Computed values

## 3C-silicon carbide, Br-on-C substitution, +3 charge state, 1 × 10²⁰ defects per cm³, excluding phonon scattering by free carriers
HSE06 (partly with r2SCAN force constants) + T-matrix and Boltzmann transport results
remark: the same calculation in r2SCAN missed its lab check on dopants that give free carriers; the defect's scattering is probably a little low; may not be converged in the phonon mesh; from a small supercell, whose images affect the defect strongly
κ_L reduction at 300 K: 62 %
defect-induced thermal resistivity at 300 K: 3.0 m K/kW

## indium gallium zinc oxide (ZnInGaO₄) (R3m), Er-on-Ga substitution, 1 × 10²⁰ neutral defects per cm³, ordered configuration, averaged over crystal directions
PBEsol (partly with r2SCAN force constants) + T-matrix and Boltzmann transport results
remark: the same calculation in r2SCAN missed its lab check; the real, disordered material conducts heat much less well; probably a little high, from the phonon mesh
κ_L reduction at 300 K: 18 %
defect-induced thermal resistivity at 300 K: 9.4 m K/kW

## diamond (carbon), substitutional Cl dopant, +1 charge state, 1 × 10²⁰ defects per cm³, excluding phonon scattering by free carriers
HSE06 (partly with r2SCAN force constants) + T-matrix and Boltzmann transport results
remark: the same calculation in r2SCAN missed its lab check on dopants that give free carriers; from a small supercell, whose images affect the defect strongly
κ_L reduction at 300 K: 80 %
defect-induced thermal resistivity at 300 K: 1.5 m K/kW

## zinc-blende InP (F-43m), vacancy on P's site, charge +1, no free-carrier scattering, 1e20 defects/cm³
r2SCAN + T-matrix and Boltzmann transport results
remark: this method missed its lab check on dopants that give free carriers; the defect's scattering is probably a little low; a lower structure may have been missed; this charge state may not be the stable one
κ_L reduction at 300 K: 78 %
defect-induced thermal resistivity at 300 K: 56 m K/kW

## diamond cubic silicon, substitutional Co dopant, -1 charge state, 1 × 10²⁰ defects per cm³, excluding phonon scattering by free carriers
r2SCAN + T-matrix and Boltzmann transport results
remark: this method missed its lab check on dopants that give free carriers; rough, as its electronic state depends on the k-points; its structure depends on the supercell's size
κ_L reduction at 300 K: 66 %
defect-induced thermal resistivity at 300 K: 12 m K/kW

## β-gallium oxide (C2/m), Ta-on-Ga substitution, octahedrally coordinated Ga site, q = +2, defect density 1e20 cm⁻³, without phonon-carrier scattering, orientation-averaged
HSE06 (partly with r2SCAN force constants) + T-matrix and Boltzmann transport results
remark: the same calculation in r2SCAN missed its lab check on dopants that give free carriers; the defect's scattering is probably a little low; probably a little high, from the phonon mesh
κ_L reduction at 300 K: 24 %
defect-induced thermal resistivity at 300 K: 20 m K/kW